Calculated properties

[MACE-MPA-0 (machine-learned potential)] MgPdGa (Pnma) (remark: doubtful: it relaxed to a cell whose proportions differ from the given one's by over 8%): lowest zone-center optical phonon frequency (negative if imaginary) = 62.28 1/cm
[rVV10] Li₂TeCl₆ (No. 162): lowest zone-center optical phonon frequency (negative if imaginary) = 79.77 1/cm
[DFT (r2SCAN)] Mo₅Ta (No. 12): calculated band gap = 0.00 eV
[r²SCAN+SOC] AlGa₃In₂Sb₆ (No. 6), neutral Sbᵢ, 24-atom supercell, referenced to the pure elements (remark: doubtful: it includes the strain energy of another functional's geometry): formation energy E_f = 3.34 eV